Calculated properties

At the HSE06 on r²SCAN geometries level, a Zn atom (bonded to 4 O; to 5 O without the defect; 2.44 Å from the defect) at an O vacancy holding one H (charge +1; as H on metal; the missing O was bonded to 2 In and 2 Zn; nearest metals Zn at 1.7 Å, In at 2.3 Å, Zn at 2.4 Å, In at 2.8 Å and Zn at 4.3 Å) in a-InGaZnO₄ at a low density of 5.24 g/cm³ (remark: such values missed their lab check; a learned potential made the glass; includes a lasting rearrangement of the glass) shows a QCC C_Q for Zn-67 of -27.4 MHz.